| formula | case | functional | remark | result |
|---|---|---|---|---|
| bare TiN(100) | reaction [CH3S]* + MoCl5 → Cl* + [CH3S]MoCl4* at a full inhibitor layer of methanethiol (bound by MeSH → CH3S* + ½ H2; 6.2 per nm²), less one molecule per cell,, 1.78 nm² cell | r²SCAN+rVV10 | not checked against measurements; in the adsorbed product the ligand only bridges to the surface | reaction energy before product desorption, relative to the separated reactants -2.60 eV |
| gas-phase reaction MoO(OiPr)4 → Mo(O)H(OiPr)3 + Me2CO | - | r²SCAN-D4//PBE0-D3(BJ) | not checked against measurements | molar enthalpy of reaction, Δ_rH_m, at 298 K 138.2 kJ/mol |
| gas-phase reaction InH3(PMe3) → InH3 + PMe3 | - | ωB97M-V//PBE0-D3(BJ) | this method missed its lab check | BDE at 298 K 81.2 kJ/mol; G(products) − G(reactants) at 298 K and 1 bar 42 kJ/mol; G(products) − G(reactants) at 500 K and 1 bar 14 kJ/mol; G(products) − G(reactants) at 700 K and 1 bar -15 kJ/mol |
| amorphous ZrO2 between TiN(001) electrodes | O atom (bonded to 2 Zr at 1.99 to 2.16 Å and 1 Ti at 2.03 Å; 2.0 Å into the amorphous ZrO2 from the electrode's outer plane) in a stack | r2SCAN | one small model of the interface; the stack has a lower, rebuilt form | Bader atomic charge QB(O) in the electronic ground state -1.29 e; number of screening electrons drawn onto the core-hole atom in states within roughly 1 eV of the Fermi energy -0.01 |